Computed values

formula  space group  functional  remark  result
Ba3Bi2  R-3  PET-OMat-S (machine-learned potential)  -  elastic constant C44 12.50 GPa; Poisson's ratio (Hill average) 0.263; longitudinal speed of sound in a polycrystal 2.586 km/s; transverse speed of sound in a polycrystal 1.467 km/s; elastic Debye temperature 133.9 K
Ge4Te3Se  R3m  DFT (PBEsol)  -  elastic constant C44 44.31 GPa; highest zone-centre vibration of the computed cell 154.3 cm⁻¹; energy of mixing from GeTe and GeSe in the R3m structure 14.66 meV/atom; Poisson's ratio (Hill average) 0.211; longitudinal speed of sound in a polycrystal 3.745 km/s; transverse speed of sound in a polycrystal 2.266 km/s
CaNi2Sn2O7  I4/mmm  SevenNet-0 (machine-learned potential)  not the ground state  elastic constant C44 33.44 GPa; Poisson's ratio (Hill average) 0.352; longitudinal speed of sound in a polycrystal 6.167 km/s; transverse speed of sound in a polycrystal 2.948 km/s; elastic Debye temperature 428.2 K
Pt4NiAu  P4/mmm  r2SCAN meta-GGA  doubtful  elastic constant C44 65.37 GPa; Poisson's ratio (Hill average) 0.371; longitudinal speed of sound in a polycrystal 4.096 km/s; transverse speed of sound in a polycrystal 1.855 km/s; elastic Debye temperature 252.9 K
SrAl2C2  P-3m1  PET-OMat-S (machine-learned potential)  -  elastic constant C44 91.37 GPa; Poisson's ratio (Hill average) 0.158; longitudinal speed of sound in a polycrystal 7.788 km/s; transverse speed of sound in a polycrystal 4.965 km/s; elastic Debye temperature 668.4 K
tetragonal GeP  I4mm  PET-OMAD-S (machine-learned potential)  -  elastic constant C44 30.94 GPa; Poisson's ratio (Hill average) 0.233; longitudinal speed of sound in a polycrystal 5.507 km/s; transverse speed of sound in a polycrystal 3.250 km/s; elastic Debye temperature 412.7 K
Be4CdS5  I-4m2  PET-OMAD-S (machine-learned potential)  -  elastic constant C44 53.75 GPa; Poisson's ratio (Hill average) 0.268; longitudinal speed of sound in a polycrystal 6.768 km/s; transverse speed of sound in a polycrystal 3.810 km/s; elastic Debye temperature 501.5 K
Fr2KYBr6  Fm-3m  LDA+SOC  -  elastic constant C44 2.93 GPa; Poisson's ratio (Hill average) 0.337
Y4AgGa  P4/mmm  MACE-MPA-0 (machine-learned potential)  -  elastic constant C44 32.14 GPa; Poisson's ratio (Hill average) 0.294; longitudinal speed of sound in a polycrystal 3.873 km/s; transverse speed of sound in a polycrystal 2.091 km/s; elastic Debye temperature 231.1 K
LaCo2Al  R-3m  PET-OMat-S (machine-learned potential)  -  elastic constant C44 23.71 GPa; Poisson's ratio (Hill average) 0.313; longitudinal speed of sound in a polycrystal 4.355 km/s; transverse speed of sound in a polycrystal 2.273 km/s; elastic Debye temperature 284.7 K
SrRuNiSi2  I-4m2  PET-OMat-S (machine-learned potential)  -  elastic constant C44 74.15 GPa; Poisson's ratio (Hill average) 0.198; longitudinal speed of sound in a polycrystal 5.324 km/s; transverse speed of sound in a polycrystal 3.267 km/s; elastic Debye temperature 413.1 K
magnesium hafnate  R-3  MACE-MPA-0 (machine-learned potential)  -  elastic constant C44 65.53 GPa; highest zone-centre vibration of the computed cell 633.3 cm⁻¹; Poisson's ratio (Hill average) 0.281; longitudinal speed of sound in a polycrystal 5.850 km/s; transverse speed of sound in a polycrystal 3.230 km/s; elastic Debye temperature 470.5 K